crystal, space group, system, method, mean radial displacement of the defect's first coordination shell (positive outward) [Å], maximum change in position of a host atom [Å]
Zr2TiMoC4, C2/m, "neutral Ti vacancy, 32-atom cell", DFT (r2SCAN), 0.102, 0.151
orthorhombic CdZn3Se2Te2, "Pmm2, orthorhombic", "neutral vacant Cd site, supercell of 32 atoms", DFT (r2SCAN), -0.340, 0.615
tetragonal Ca8As5S, "I-4, tetragonal", "neutral vacant Ca site (site 1 of 2), supercell of 28 atoms", DFT (r2SCAN), -0.040, 1.131
rhombohedral Na2SiTeO6, "R3, rhombohedral", "neutral Si-on-Te antisite defect, supercell of 40 atoms", hybrid DFT (HSE06), -0.140, 0.242